First-principles data

When BiTiWO6 [F-43m] is calculated with r2SCAN, from the optical spectrum, the plasma frequency of the Drude term is 4.05 eV.
When Ca3LaTa4C2N6 [R-3m] is calculated with r2SCAN, from the optical spectrum, the plasma frequency of the Drude term is 4.15 eV.
We ran r2SCAN+rVV10, from the optical spectrum on PrTbTe2 [R-3m] and found that its plasma frequency of the Drude term is 5.24 eV.
When La2BiO2 [I4/mmm] is calculated with r2SCAN, from the optical spectrum, the plasma frequency of the Drude term is 4.13 eV.
We ran PBEsol, from the optical spectrum on In3O2 [P-3m1] (wavelength: 633, thickness: 10) and found that its plasma frequency of the Drude term is 6.30 eV.
We ran r2SCAN, from the optical spectrum on Sr4TiNb3O12 [P4/mmm] and found that its plasma frequency of the Drude term is 4.07 eV.
When Pd6Te [R-3m] is calculated with r2SCAN, from the optical spectrum, the plasma frequency of the Drude term is 4.63 eV.
When Li8Cu3HgGe4 [P-43m] is calculated with r2SCAN+rVV10, from the optical spectrum, the plasma frequency of the Drude term is 5.77 eV.
When Sn4As2Te [R-3m] is calculated with r2SCAN, from the optical spectrum, the plasma frequency of the Drude term is 3.25 eV.
We ran r2SCAN, from the optical spectrum on K2C8Br [R-3m] and found that its plasma frequency of the Drude term is 3.39 eV.
When TiTa5C6 [C2/m] is calculated with r2SCAN, from the optical spectrum, the plasma frequency of the Drude term is 7.20 eV.
When Na2TlW2Mo2O12 [P4_2/nnm] is calculated with r2SCAN, from the optical spectrum, the plasma frequency of the Drude term is 4.74 eV.
When Ba2Pt2Zn [I4/mmm] is calculated with r2SCAN, from the optical spectrum, the plasma frequency of the Drude term is 4.61 eV.
When CuAlOTe [P4/nmm] is calculated with r2SCAN+rVV10, from the optical spectrum, the plasma frequency of the Drude term is 4.88 eV.
When Hf3Sn5S12 [R-3m] is calculated with r2SCAN+rVV10, from the optical spectrum, the plasma frequency of the Drude term is 3.13 eV.
When SrLaNiO4 [I4mm] (wavelength: 555, thickness: 200) is calculated with r2SCAN, from the optical spectrum, the plasma frequency of the Drude term is 1.54 eV.